Calculated properties

[LAK] barium chromate(VI) (BaCrO4) [I4_1/a, No. 88] (remark: doubtful: it includes the strain energy of another functional's geometry): E_form = -2.5 eV/atom; vs experimental value: BaCrO4 (Pnma): formation enthalpy = -2.473 eV/atom (298 K)
[r2SCAN] Y2ScInAs4 [I-4m2, No. 119]: E_form = -1.3 eV/atom
[RPA@r²SCAN] HfTa2N [P4/nmm, No. 129] (remark: doubtful: it includes the strain energy of another functional's geometry): E_form = -0.8 eV/atom
[r2SCAN] RuCoCuAl [P4mm, No. 99]: E_form = -0.1 eV/atom
[PBEsol] YIn2AlSb4 [I4/mmm, No. 139]: E_form = -0.2 eV/atom
[HSE06] MnS5F [C2, No. 5] (remark: doubtful: it includes the strain energy of another functional's geometry): E_form = -0.4 eV/atom
[WC] dimanganese boride (Mn2B) [I4/mcm, No. 140] (remark: doubtful: it includes the strain energy of another functional's geometry): E_form = -0.5 eV/atom; vs experimental value: formation enthalpy = -91.6 kJ/mol (tetragonal, 298 K)
[MS-PBEl] SrAgBi [P-6m2, No. 187]: E_form = -0.6 eV/atom